Calculated properties

orthorhombic GaAl<sub>2</sub>P<sub>3</sub> in Imm2 was studied in HSE06, where its computed lowest direct bandgap equals 2.633 eV. Within r2SCAN+SOC, trigonal Cd<sub>2</sub>HgZn<sub>3</sub>Te<sub>6</sub> in P3m1 is found to have a computed lowest direct bandgap of 0.584 eV. Within HSE06, RbLi2YCl6 in R-3 (at 6 GPa) is found to have a computed lowest direct bandgap of 6.862 eV. Within DD-r2SCANH, Cs2Na2ZrS3Se in P1 is found to have a computed lowest direct bandgap of 5.447 eV. cubic TaIrGe in F-43m (+2% (110) biaxial strain) was studied in LDA, where its computed lowest direct bandgap equals 1.354 eV. rhombohedral GaAl<sub>2</sub>BP<sub>4</sub> in R3m (-1.2% (0001) biaxial strain) was studied in rev-vdW-DF2, where its computed lowest direct bandgap equals 1.062 eV. tetragonal ordered Cs<sub>0.5</sub>Rb<sub>0.5</sub>K<sub>2</sub>TeH in I4/mmm (uniaxial [110] strain of -4.5%) was studied in M08-SO, where its computed lowest direct bandgap equals 4.605 eV. Within r2SCAN, monoclinic InAl<sub>2</sub>GaBAs<sub>5</sub> in Cm (+3% (001) biaxial strain) is found to have a computed lowest direct bandgap of 0.865 eV.